According to DFT (r2SCAN), Au_Zn (site 3 of 5) in Be₅Zn₅S₈Te₂ (Cm, #8) (substituted fraction x = 1/10) has a ΔE_sub of 2.28 eV. According to hybrid DFT (HSE06), Zn_Al in Al₂CS (P4̄m2, #115) (substituted fraction x = 1/16) (remark: doubtful: it includes the strain energy of another functional's geometry) has a ΔE_sub of 2.99 eV. According to DFT (r2SCAN), Cr_Fe (next to 8 Fe) in Fe₃Al intermetallic (Fm3̄m, #225) (substituted fraction x = 1/24) (remark: doubtful) has a ΔE_sub of 1.03 eV. At the DFT (PBEsol) level, Ta_Zr in Zr₂FePd₉ intermetallic (P4/mmm, #123) (substituted fraction x = 1/4) shows a ΔE_sub of 1.30 eV. At the hybrid DFT (HSE06) level, Hf_W (site 2 of 3) in NbW₆Mo intermetallic (Cmmm, #65) (substituted fraction x = 1/24) shows a ΔE_sub of 0.32 eV. At the LAK level, Mg_Si (site 2 of 2) in SiO₂ (P1̄, #2) (substituted fraction x = 1/12) (remark: doubtful: it includes the strain energy of another functional's geometry) shows a ΔE_sub of 7.06 eV. According to DFT (PBEsol), Ni_Pd (4-fold site) in Sr₂Pd₃ZnSi₄ (strontium palladium zinc silicide) (C222, #21) (substituted fraction x = 1/9) has a ΔE_sub of 0.70 eV. At the r²SCAN+D3(BJ) level, Rh_Cu in chalcopyrite CuBS₂ (substituted fraction x = 1/8) shows a ΔE_sub of 1.48 eV. At the r²SCAN-L level, Sn_Si in MgRuRhSi (magnesium ruthenium rhodium silicide) (F4̄3m, #216) (substituted fraction x = 1/8) (remark: doubtful: it includes the strain energy of another functional's geometry) shows a ΔE_sub of 0.97 eV. According to hybrid DFT (HSE06), Na substituting for Sr in Sr2AgAuO4 (C2/m) (1 in 6) (remark: doubtful: it includes the strain energy of another functional's geometry) has a ΔE_sub of 4.47 eV. At the DFT (PBEsol) level, Mg substituting for Rh in Ti2Rh (I4/mmm) (1 in 9) shows a ΔE_sub of 2.65 eV. According to optPBE-vdW, Pd_Co in CaCo₂BP (I4mm, #107) (substituted fraction x = 1/10) (remark: doubtful: it includes the strain energy of another functional's geometry) has a ΔE_sub of 0.71 eV. At the DFT (r2SCAN) level, Ge_P in WZ InP (substituted fraction x = 1/18) shows a ΔE_sub of 1.73 eV. According to hybrid DFT (HSE06), Ga_Mg in Mg₂AgInS₄ (magnesium silver indium sulfide) (I4̄2m, #121) (substituted fraction x = 1/10) (remark: doubtful: it includes the strain energy of another functional's geometry) has a ΔE_sub of 2.95 eV. At the hybrid DFT (HSE06) level, Sn_Nb (4-fold site) in Nb₃Si₂ (niobium silicide) (P4/mbm, #127) (substituted fraction x = 1/18) shows a ΔE_sub of 2.32 eV. At the DFT (PBEsol) level, Cd_Al in Sc₃CoAl₃Sn₂ intermetallic (P31m, #157) (substituted fraction x = 1/9) shows a ΔE_sub of 0.61 eV.